amorphous indium gallium zinc oxide with an atomic ratio of In:Ga:Zn = 1:1:4, Zn atom (bonded to 4 O; 3.68 Å from the defect) at interstitial H (charge -1; as H on metal; nearest metals Zn at 1.6 Å, Zn at 1.8 Å, Zn at 2.7 Å, Zn at 3.0 Å and Ga at 3.1 Å) by r²SCAN (remark: such values missed their lab check; a learned potential made the glass; usually not the lowest form at this charge; the sign means little, as η is near 1) -> ⁶⁷Zn quadrupole coupling constant (C_Q) 18.5 MHz, η$_{Q}$ 0.91
amorphous In-Zn oxide (In:Zn = 1:2), Zn atom (bonded to 4 O; 3.34 Å from the defect) at interstitial H (charge -1; as H on metal; nearest metals In at 1.8 Å, Zn at 1.9 Å, Zn at 2.1 Å, In at 2.9 Å and In at 2.9 Å) by HSE06 on r2SCAN geometries (remark: such values missed their lab check; a learned potential made the glass; usually not the lowest form at this charge; the sign means little, as η is near 1) -> ⁶⁷Zn quadrupole coupling constant (C_Q) 13.7 MHz